Computed values

gas-phase reaction Ag(hfac)(NMe3) → Ag(hfac) + NMe3, hfac: hexafluoroacetylacetonato by a collision-limit estimate on PBE0-D3(BJ) (remark: not checked against measurements) => log10 of an upper bound on the high-pressure rate constant in s⁻¹ (200 °C) 5.9, log10 of an upper bound on the high-pressure rate constant in s⁻¹ (300 °C) 8.1, log10 of an upper bound on the high-pressure rate constant in s⁻¹ (400 °C) 9.6
O vacancy holding two H in amorphous In-Zn oxide (In:Zn = 1:2), Fermi level at the conduction band minimum, against ½O2 and ½H2 by r2SCAN (remark: a learned potential made the glass; not checked against measurements) => standard deviation over sites of the formation energy (charge +2) 0.29 eV, standard deviation over sites of the formation energy (charge 0) 0.54 eV
CdTe (F-43m), intrinsic stacking fault on (111), repeated every 53 Å by r2SCAN (remark: not checked against measurements; a shift away from the gap comes only from the repetition) => calculated band gap narrowing -0.004 eV, valence band edge relative to the perfect crystal's 0.003 eV, conduction band edge relative to the perfect crystal's 0.007 eV
Ir(111), with a quarter layer of O in fcc hollows (2×2), Si atom (bonded to O and 3 C) of intact adsorbed SiMe3(OMe), coverage 0.98 per nm² by RPBE ΔSCF on r²SCAN+rVV10 geometries (remark: its lab check passed, but had no case like this; a bond of the surface opens) => core-level Si 2p3/2 binding energy (from the Fermi level, calibrated to one measured line) 100.62 eV
a-In–Ga–Zn–O with cation ratio In:Ga:Zn = 1:1:4, O atom (bonded to 1 Ga and 3 Zn; 3.91 Å from the defect) at interstitial H (charge +1; as a hydroxyl; nearest metals Zn at 2.3 Å, Zn at 2.5 Å, Zn at 2.5 Å, In at 2.6 Å and Ga at 2.7 Å) by HSE06 on r²SCAN geometries (remark: such values missed their lab check; a learned potential made the glass) => quadrupole coupling C_Q of ¹⁷O -2.99 MHz
amorphous Si2N2O surface terminated with 1.7 NH2, 3.4 OH and 3.4 NH groups per nm², band of the N-H stretch of hydrogen-bonded NH bonded to two Si (mixed with the O-H stretch of hydrogen-bonded OH bonded to Si; the higher in wavenumber of 2 such; one mode per cell), 1.2 nm² cell by PBEsol (remark: one small patch, and a learned potential made the glass) => mean length of the stretching bonds 1.021 Å
boron-doped wurtzite Ga0.75Sc0.25N (12.5% of cation sites), stress-free, one quasi-random Ga30Sc12B6N48 cell, single domain by LDA (remark: not checked against measurements) => piezoelectric constant e33 2.23 C/m², piezoelectric constant e31 -0.48 C/m², piezoelectric constant e15 -0.20 C/m², piezoelectric constant e31,f of a clamped film -1.60 C/m²
amorphous HfO2 with 6.7 OH per nm², tetrakis(dimethylamido)hafnium adsorbed on a full inhibitor layer of iodoethane (bound by EtI → C2H5* + I*; 1.7 per nm²), less one molecule per cell,, 1.19 nm² cell by r²SCAN+rVV10 (remark: one patch of a glass that a learned potential made) => shortest distance from the molecule's N to the surface's H 1.72 Å, shortest distance from the molecule's N to the surface's Hf 2.38 Å, shortest distance from the molecule's Hf to the surface's O 2.29 Å, height of the precursor's Hf above the undisturbed layer's top heavy atom -0.8 Å, net Bader charge of the adsorbed molecule 0.10 e
c-CCCH2CH2CHCHCHCH2 on IrAl(110) with mixed Al/Ir termination by RPBE//rev-vdW-DF2 (remark: the same calculation in rev-vdW-DF2 missed its lab check) => formation energy (against CH4(g) and H2(g)) 10.11 eV
pristine W(110), reaction [S]* + Ru(tmm)(CO)3 → [S]Ru(tmm)(CO)2* + CO (Ru(tmm)(CO)3 = tricarbonyl(trimethylenemethane)ruthenium) at a full inhibitor layer of butanethiol (bound by BuSH → C4H9* + S* + ½ H2; 2.7 per nm²), less one molecule per cell,, 1.48 nm² cell by rev-vdW-DF2//r²SCAN+rVV10 (remark: not checked against measurements; a lower path may exist; the top may be a constrained point on the way into the layer) => transition-state energy (relative to the separated reactants) -0.39 eV
five-coordinate site of GaF3(01-12), reaction Ga* + 3 F* + 2 PMe3(g) → Ga vacancy + GaF3(PMe3)2(g) at a top Ga atom (originally bonded to 5 F), 2.01 nm² cell by HSE06-D3(BJ)//r²SCAN+rVV10 (remark: not checked against measurements) => overall reaction energy per atom removed 1.73 eV
Si(111):H with one H per top Si, etch step (*Si)3SiH + F2(g) → (*Si)2SiHF + *SiF (F2 breaking the Si-Si back bond), 1.15 nm² cell by rev-vdW-DF2//r²SCAN+rVV10 (remark: not checked against measurements) => reaction energy (from the separated reactants to the product) -6.19 eV